- clean Ir(111), surface Ir atom (bonded to H and 9 Ir, and to Si of the adsorbate; 0.2 Å above the adsorbate-free surface's top heavy atom) beside reacted SiH(NMe2)3 (split into C6H18N3Si (on Ir) and H (on Ir)), adsorption density 0.98 nm⁻²: RPBE ΔSCF on r2SCAN+rVV10 geometries (remark: its lab check passed, but had no case like this; other products may be lower) Fermi-referenced Ir 4f7/2 XPS binding energy calibrated to a single measured peak 60.54 eV, Ir 4f7/2 chemical shift referenced to the substrate's own Ir 4f7/2 line -0.27 eV